{"formula": "tetragonal (P42/nmc) ZrO2 with Be on 3.12% of the cation sites and compensating vacancies on 1.56% of the O sites", "case": "clamped to the polar phase's (001) plane at -2% biaxial strain, in its own lowest orientation, one quasi-random Zr31BeO63 cell", "xc": "r²SCAN+rVV10", "remark": "not checked against measurements", "⟨ε∞⟩": 5.03}